[r2SCAN-D4//ωB97X-D3(BJ)] the gas-phase dissociative ionization e⁻ + GeH3F → GeH3 + F⁺ + 2 e⁻ (remark: not checked against measurements): thermochemical threshold energy at 0 K = 22.78 eV
[PBE0-D3(BJ)//ωB97X-D3(BJ)] gas-phase dissociative electron attachment e⁻ + Co(OMe)2 → Co(OMe)⁻ + OCH3 (remark: not checked against measurements): thermochemical threshold energy at 0 K = 2.54 eV
[B2GP-PLYP-D3(BJ)//ωB97X-D3(BJ)] dissociation of an isolated CHFI molecule into CFI and H⁻ upon capture of a free electron (remark: not checked against measurements): thermochemical threshold energy at 0 K = 2.88 eV
[ωB97M-V//ωB97X-D3(BJ)] the gas-phase ion-pair formation e⁻ + ZnCl2 → ZnCl⁺ + Cl⁻ + e⁻ (remark: not checked against measurements): thermochemical threshold energy at 0 K = 9.70 eV
[CCSD(T)//ωB97X-D3(BJ)] gas-phase dissociative ionization e⁻ + GaMeBr2 → GaMeBr⁺ + Br + 2 e⁻ (remark: not checked against measurements): thermochemical threshold energy at 0 K = 10.67 eV
[r2SCAN-D4//ωB97X-D3(BJ)] gas-phase dissociative electron attachment e⁻ + BaMe → Ba + CH3⁻ (remark: not checked against measurements): thermochemical threshold energy at 0 K = 2.17 eV
[B2GP-PLYP-D3(BJ)//ωB97X-D3(BJ)] gas-phase ion-pair formation e⁻ + nOctSH → CH3CH2CH2CH2CH2CH2CH2CH2⁺ (rearranged) + SH⁻ + e⁻, parent molecule: 1-octanethiol (remark: not checked against measurements): thermochemical threshold energy at 0 K = 7.68 eV
[r2SCAN-D4//ωB97X-D3(BJ)] gas-phase dissociative ionization e⁻ + NbEtCl4 → NbCl4 + C2H5⁺ + 2 e⁻ (remark: not checked against measurements): thermochemical threshold energy at 0 K = 9.80 eV
[CCSD(T)//ωB97X-D3(BJ)] gas-phase electron-impact dissociative ionization e + C2F5CN → C2F5⁺ + CN + 2e, parent molecule: pentafluoropropionitrile: thermochemical threshold energy at 0 K = 13.99 eV
[ωB97M-V//ωB97X-D3(BJ)] gas-phase dissociative electron attachment e⁻ + SiPh(OMe)2 → Si(OMe)2 + Ph⁻ (remark: not checked against measurements): thermochemical threshold energy at 0 K = 0.87 eV
[ωB97M-V//ωB97X-D3(BJ)] gas-phase dissociative ionization e⁻ + Mo(NtBu)2Br → Mo(NtBu)Br⁺ + NtBu + 2 e⁻ (remark: not checked against measurements): thermochemical threshold energy at 0 K = 11.57 eV
[ωB97M-V//ωB97X-D3(BJ)] the gas-phase dissociative electron attachment e⁻ + BH2 → BH + H⁻ (remark: not checked against measurements): thermochemical threshold energy at 0 K = 2.70 eV
[B2GP-PLYP-D3(BJ)//ωB97X-D3(BJ)] reaction IrF2(NH2)(g) + e⁻ → IrF2(g) + NH2⁻(g) (remark: not checked against measurements): thermochemical threshold energy at 0 K = 2.10 eV
[B2GP-PLYP-D3(BJ)//ωB97X-D3(BJ)] dissociative electron ionisation of an isolated IrO2F2 molecule giving neutral IrOF2, O⁺ and 2 outgoing electrons (remark: not checked against measurements; spin-contaminated): thermochemical threshold energy at 0 K = 16.76 eV
[B2GP-PLYP-D3(BJ)//ωB97X-D3(BJ)] the gas-phase ion-pair formation e⁻ + YOBr → YO⁺ + Br⁻ + e⁻ (remark: not checked against measurements): thermochemical threshold energy at 0 K = 7.01 eV
[CCSD(T)//ωB97X-D3(BJ)] gas-phase ion-pair formation e⁻ + RhCp(CO) → Rh(CO)⁺ + Cp⁻ + e⁻ (remark: not checked against measurements; some of this molecule's thresholds have a large triples correction; a ground state's spin is unsure): thermochemical threshold energy at 0 K = 9.27 eV
[PBE0-D3(BJ)//ωB97X-D3(BJ)] gas-phase dissociative electron attachment e⁻ + Ge(allyl)Cl3 → GeCl3 + allyl⁻ (remark: not checked against measurements): thermochemical threshold energy at 0 K = 2.14 eV
[B2GP-PLYP-D3(BJ)//ωB97X-D3(BJ)] gas-phase dissociative electron attachment e⁻ + SiMe(OEt) → SiMe⁻ + OEt (remark: not checked against measurements; a structure keeps a stray imaginary mode): thermochemical threshold energy at 0 K = 3.95 eV
[r2SCAN-D4//ωB97X-D3(BJ)] the gas-phase dissociative electron attachment e⁻ + WCpH2 → WH2⁻ + Cp (remark: not checked against measurements; a ground state's spin is unsure): thermochemical threshold energy at 0 K = 3.30 eV
[r2SCAN-D4//ωB97X-D3(BJ)] the gas-phase dissociative electron attachment e⁻ + CH2FCH2F → CH2F⁻ + CH2F, parent molecule: 1,2-difluoroethane (remark: not checked against measurements): thermochemical threshold energy at 0 K = 3.58 eV
[B2GP-PLYP-D3(BJ)//ωB97X-D3(BJ)] the gas-phase ion-pair formation e⁻ + PH2F → PHF⁺ + H⁻ + e⁻ (remark: not checked against measurements): thermochemical threshold energy at 0 K = 12.07 eV
[PBE0-D3(BJ)//ωB97X-D3(BJ)] the gas-phase ion-pair formation e⁻ + Te(iPr)Cl → TeCl⁻ + iPr⁺ + e⁻ (remark: not checked against measurements): thermochemical threshold energy at 0 K = 7.16 eV
[PBE0-D3(BJ)//ωB97X-D3(BJ)] gas-phase ion-pair formation e⁻ + GaH(NMe3) → GaH⁻ + NMe3⁺ + e⁻ (remark: not checked against measurements): thermochemical threshold energy at 0 K = 7.97 eV
[PBE0-D3(BJ)//ωB97X-D3(BJ)] polar dissociation of an isolated IrF3(OH) molecule to IrF2(OH)⁺ and F⁻ by electron impact (remark: not checked against measurements): thermochemical threshold energy at 0 K = 10.29 eV
[B2GP-PLYP-D3(BJ)//ωB97X-D3(BJ)] dissociation of an isolated MoOCl molecule into MoO and Cl⁻ upon capture of a free electron (remark: not checked against measurements): thermochemical threshold energy at 0 K = 1.28 eV
[CCSD(T)//ωB97X-D3(BJ)] gas-phase dissociative electron attachment e⁻ + InMe3(NH3) → InMe2(NH3) + CH3⁻ (remark: not checked against measurements): thermochemical threshold energy at 0 K = 2.79 eV
[r2SCAN-D4//ωB97X-D3(BJ)] dissociative ionization of gas-phase FeOBr by electron impact to give FeBr⁺ + O + 2e⁻ (remark: not checked against measurements): thermochemical threshold energy at 0 K = 12.94 eV
[r2SCAN-D4//ωB97X-D3(BJ)] gas-phase ion-pair formation e⁻ + n-C6H14 → CH3CH2CH2CH2CH2⁺ (rearranged) + CH3⁻ + e⁻, parent molecule: hexane (remark: not checked against measurements): thermochemical threshold energy at 0 K = 10.49 eV
[PBE0-D3(BJ)//ωB97X-D3(BJ)] polar dissociation of an isolated FeCl3 molecule to FeCl2⁺ and Cl⁻ by electron impact (remark: not checked against measurements): thermochemical threshold energy at 0 K = 8.93 eV
[B2GP-PLYP-D3(BJ)//ωB97X-D3(BJ)] gas-phase dissociative electron attachment e⁻ + GaBr3(PMe3) → GaBr2(PMe3)⁻ + Br (remark: not checked against measurements): thermochemical threshold energy at 0 K = 1.67 eV
[r2SCAN-D4//ωB97X-D3(BJ)] the gas-phase dissociative ionization e⁻ + Rh(hfac)(CO)2 → Rh(CO)2⁺ + hfac + 2 e⁻, hfac: hexafluoroacetylacetonato (remark: not checked against measurements; a ground state's spin is unsure): thermochemical threshold energy at 0 K = 12.50 eV
[ωB97M-V//ωB97X-D3(BJ)] dissociative electron ionisation of an isolated CH2FCHF2 molecule giving neutral CHF2CH2, F⁺ and 2 outgoing electrons, parent molecule: 1,1,2-trifluoroethane: thermochemical threshold energy at 0 K = 22.19 eV